Simulation summary

1. sylvite (potassium chloride): PBEsol's harmonic phonons, and in part a learned potential's expansion of a structure that it relaxed and DFT didn't zero-point shift of the gap -349 meV, shift of the gap at 300 K from the static crystal's -758 meV, change of the gap with temperature near 300 K -1.905 meV/K